Formula, Symmetry, System, Functional, Remark, Result
NbCoCu4, No. 216, lattice parameters set to NbIrCu4 values, PBEsol+SOC, -, net magnetic moment μ 0.02 μB per atom
CdHg3S2TeSe, No. 44, "Imm2 ordering, 50% unlike pairs", GAM, doubtful: it includes the strain energy of another functional's geometry, ΔE relative to the Amm2 configuration -5.863 meV/atom
HgMoF6, P63/mmc, -, r2SCAN meta-GGA, -, cell volume per atom 18.1 Å^3/atom
LaNi2SiN, No. 63, -, r2SCAN meta-GGA, -, DOS within ~0.2 eV of EF 0.515 states/eV per atom
KAuS2O8, No. 2, -, HSE06+BSE, -, lowest direct exciton binding energy 2.475 eV; lowest bright exciton energy 2.722 eV; threshold energy for strong absorption (10 per micrometer) 2.570 eV
CdGa3, No. 65, uniaxial strain ∥ [010]: +1%, r2SCAN meta-GGA, -, longest Ga bond length in the first coordination shell 3.124 Å; mean transverse normal strain -0.431 %
BaPbCl, No. 166, -, SevenNet-0+D3(BJ) (machine-learned potential), -, lowest q = 0 optical phonon frequency ν_opt (minus sign if imaginary) 43.83 cm^-1
ScGaB2O6, No. 148, -, SevenNet-0 (machine-learned potential), -, Voigt–Reuss–Hill shear modulus 80.11 GPa; VRH-averaged elastic modulus E 206.3 GPa; elastic stiffness c11 333.4 GPa; elastic stiffness c12 128.2 GPa; elastic stiffness c13 93.75 GPa; elastic stiffness c33 209.0 GPa
MgWN2, No. 194, -, MACE-MPA-0 (machine-learned potential), -, elastic stiffness c44 59.11 GPa; VRH Poisson's ratio 0.271; longitudinal sound speed in the polycrystalline material 5.293 km/s; transverse wave speed cT in a polycrystalline solid 2.969 km/s; elastic-constant Debye temperature TD 456.0 K
ε-TaN, No. 189, shear strain of +2.4% between the [1-100] and [11-20] directions, r2SCAN meta-GGA, -, DOS within ~0.2 eV of EF 0.088 states/eV per atom; strain energy 3.485 meV/atom; shear stress component 4.074 GPa
YCu2Sn2, No. 129, "(001) biaxial strain, ε = +2%", r2SCAN meta-GGA, -, mean in-plane normal stress in the tension-positive convention 2.269 GPa
C6H4F8N2O6, P-1, -, HSE06+D3(BJ), -, calculated minimum vertical band gap 6.533 eV